Computed values

| Crystal | Case | Functional | Remark | d(O_ads–Co_surf), shortest [Å] | max. Co-C bond length (adsorbate) [Å] | max. C-O bond length (adsorbate) [Å] | Intra-adsorbate Co–N bond length [Å] | Intra-adsorbate N–O bond length [Å] |
|---|---|---|---|---|---|---|---|---|
| Co(CO)3(NO) adsorbed on Co/Si-terminated CoSi(100) precovered with 5.1 CH3 per nm² | 1.17 nm² cell | rev-vdW-DF2 | the surface itself rearranges; the layer rearranges into a higher form than its reference, and a lower one may exist; an adsorbed state may be short-lived | 1.99 | 2.33 | 1.18 | 1.97 | 1.58 |